| Formula | Symmetry | Case | Theory | Result |
|---|---|---|---|---|
| barium gold oxide BaAuO2 | No. 194 | S_O center, substituted fraction x = 1/16 | TM | density of electronic states g(E) within roughly 0.4 eV on either side of the Fermi level 1.108 states/eV per atom |
| zirconium vanadium telluride ZrV2Te6 | - | two-dimensional structure | v2-sregTM | density of electronic states g(E) within roughly 0.4 eV on either side of the Fermi level 0.559 states/eV per atom; spin polarisation of the electronic states near the Fermi level 54.63 %; maximum spin magnetic moment on a single atom 1.529 μ_B |
| AgCu3 intermetallic | No. 123 | neutral V_Cu center (next to 4 Ag and 8 Cu), 32-atom supercell | GGA-PBEsol | density of electronic states g(E) within roughly 0.4 eV on either side of the Fermi level 0.295 states/eV per atom |
| ZnCu3Sn3SiP8 | C2 | - | r²SCAN | density of electronic states g(E) within roughly 0.4 eV on either side of the Fermi level 0.420 states/eV per atom; formation energy referenced to the C2 phases of Zn4Sn3SiP8 and Cu4Sn3SiP8 13.46 meV atom⁻¹ |